First-principles data

Compound; Symmetry; System; Method; Result
Ba3ZrTi2O9; Amm2; neutral Ba vacancy (site 2 of 2), 30-atom cell, from the pure elements; SevenNet-0 (machine-learned potential); E_form 8.52 eV
SnInPd3Ni3; Pm; -; DFT-r2SCAN; mean atomic volume 14.4 Å3/atom